Computed values

| formula | system | functional | remark | electronic energy of the fourth transition state relative to the separated reactants (2 H transfers) [kJ/mol] | electronic energy of the product complex relative to the separated reactants [kJ/mol] |
|---|---|---|---|---|---|
| the aqueous cleavage of the Si-Si bond of SiH2(NH2)-SiH3 (a cluster model of silicon-rich nitride) by HF | 3 further explicit waters, etchant at 1 mol/L, associative path | ωB97M-V/SMD//B3LYP-D4 | this method missed its lab check | -16.8 | -206.7 |